amorphous Al2O3 with 7.2 OH per nm², reaction O-H* + Si3H8 → O-SiH2(SiH3)* + SiH4, 1.11 nm² cell, gas at 10 Pa / transition-state theory on rev-vdW-DF2//r2SCAN+rVV10 (remark: this method missed its lab check on sticking probabilities; a higher saddle may lie on the way; includes a surface proton's move; one patch of a glass that a learned potential made; other bonds change too; the slab has a lower form; with estimated vibrations) / log k (base 10, k in s⁻¹) for the surface reaction from the adsorbed state at 250 °C 1.6
a-Si₃N₄ with 4.3 NH₂/nm² and 4.3 NH/nm², reaction Ru(C6H6)(chd) → Ru(C6H6)* + chd (Ru(C6H6)(chd) = (benzene)(1,3-cyclohexadiene)ruthenium) at a full inhibitor layer of acetylacetone (enol) (bound by Hacac + NH2* → C5H7O2* + NH3; 3.4 per nm²), 1.16 nm² cell, gas at 10 Pa / transition-state theory on rev-vdW-DF2//r2SCAN+rVV10 (remark: not checked against measurements; a structure isn't fully relaxed; from a constrained structure, not a true saddle; its edge-sharing tetrahedra may be unusually reactive; one patch of a glass that a learned potential made; other bonds change too; the slab has a lower form; with estimated vibrations) / log k (base 10, k in s⁻¹) for the surface reaction from the adsorbed state at 250 °C -57.1
amorphous SiO₂ with 4.1 OH/nm², reaction O-H* + AlMe2(OiPr) → O-AlMe(OiPr)* + CH4 (AlMe2(OiPr) = isopropoxodimethylaluminium) at a full inhibitor layer of bis(dimethylamino)dimethylsilane (bound by SiMe2(NMe2)2 + H* → SiC4H12N* + C2H7N; 2.1 per nm²), 1.45 nm² cell, gas at 10 Pa / transition-state theory on optB88-vdW//r2SCAN+rVV10 (remark: not checked against measurements; one patch of a glass that a learned potential made; the slab has a lower form; with estimated vibrations) / log k (base 10, k in s⁻¹) for the surface reaction from the adsorbed state at 250 °C 2.3